Mo₄STe₇ (P3m1, #156), +0.75% shear, axes [11̄00] and [112̄0]
functional: rev-vdW-DF2
E_strain: 0.232 meV/atom
shear stress τ: 0.385 GPa

Mo3C2 (P63/mmc)
functional: AM05
remark: doubtful: it includes the strain energy of another functional's geometry
formation enthalpy: 0.11 eV per atom
expt.: Mo3C2 (phase not stated): formation enthalpy = -64 kJ/mol, or -0.133 eV/atom

TiTa₂Ge₂Si₄ (C2, #5)
functional: PBE
formation enthalpy: -0.43 eV per atom

Ga₄SeS₃, 2D slab, uniaxial strain ε_yy = -1.6%, y in-plane and ⊥ shortest lattice vector
functional: r2SCAN
remark: doubtful
conduction band minimum below the vacuum level: 3.62 eV

Ga₂PN (Ima2, #46), atomic ordering with C2 symmetry
functional: MACE-MPA-0 (machine-learned potential)
formation enthalpy: -0.22 eV per atom

Cd₃SSeTe (P3m1, #156)
functional: r2SCAN
ρ_calc: 5.363 g/cm3
mean NN distance: 2.651 Å
cell parameter a: 4.385 Å
c-axis length: 21.42 Å
avg. NN distance at the Cd site (4 neighbors): 2.687 Å

B2 MgSc (Pm-3m), +0.8% uniaxial strain along [110]
functional: PBE
density of states N(E) averaged over approximately E_F ± 0.2 eV: 1.242 states/eV per atom
average Fermi velocity: 3.169 10⁵ m/s
E_strain: 0.281 meV/atom
uniaxial stress (tension positive): 0.564 GPa

Al₅P₄As (I4̄, #82), +2.4% axial strain in the [001] direction
functional: HSE06@PBE
theoretical bandgap energy: 2.16 eV